In the lab, ZnSnP2 (I-42d) shows a bulk modulus of 69.4 GPa (chalcopyrite, 298 K).
Task: estimate the revPBE+D3(BJ) result for ordered chalcopyrite ZnSnP2.
Answer: bulk modulus 75 GPa

Task: estimate the TASK result for In2GaYN4 (#6) (-1% [001] uniaxial strain).
Answer: hole mass (harmonic mean over directions) 1.819 m_e

Q: What does DFT (PBE) give for BiMn2AsO6 (#146)?
A: The density is 6.201 g/cm³, the mean distance to the nearest neighbour is 1.937 Å, the lattice constant a is 5.586 Å, the lattice constant c is 14.56 Å and the mean distance from the As site to its 3 nearest neighbours is 1.875 Å.

Q: What does RPBE give for ordered CsBr0.5I0.5 (#123)?
A: The theoretical smallest direct gap is 3.725 eV.

Task: estimate the DFT (PBEsol) result for Pd5ZnSe (#123).
Answer: lowest optical phonon at the zone centre (negative if imaginary) 87.00 cm⁻¹

Q: What does hybrid DFT (HSE06) give for an atomically thin sheet of H2MnO2 (strained +2% along both in-plane axes)?
A: The magnetic moment is 1.00 μB/atom.

Q: What does MACE-MPA-0 (machine-learned potential) give for ordered W0.2Mo0.8C (#38) (-1.6% equibiaxial strain in (001))?
A: The volume is 10.1 Å³/atom.

Task: estimate the PET-OMat-S (machine-learned potential) result for YFe2Si2 (#139) ((001) plane strained biaxially by +2%, remaining dimensions unchanged).
Answer: energy relative to the unstrained cell 11.55 meV/atom and mean in-plane stress, positive in tension 5.955 GPa